Simulation summary

1. OH-terminated amorphous SiO$_2$ (4.1 OH nm⁻²), band of the O-H stretch of OH bonded to Si (2 modes per cell) at the reacting site before the step O-H* + SiMe3(OEt) → O-SiMe2(OEt)* + CH4, 1.5 nm² supercell: r2SCAN+rVV10 (remark: such values missed their lab check in r2SCAN+rVV10; one small patch, and a learned potential made the glass) harmonic wavenumber (intensity-weighted mean) 3843 cm-1, anharmonic wavenumber (Morse estimate) 3657 cm-1, harmonic wavenumber with D in place of H 2799 cm-1
2. reaction MoHCp(CO)3* + O* → MoHCp(CO)2* + CO2* on Mo(110) precovered with 11.4 O per nm², 1.75 nm² surface supercell: r2SCAN+rVV10//rev-vdW-DF2 (remark: the same calculation in rev-vdW-DF2 missed its lab check on clean surfaces' barriers; the layer has a lower arrangement that the search missed; the barrier may be far too high, as the path may not begin at the reactant's lowest pose; the layer rearranges into a higher form than its reference, and a lower one may exist; the clean surface's cell may differ in width; the clean surface's value is doubtful) energy of the transition state less that on the clean surface, both relative to the gas 4.55 eV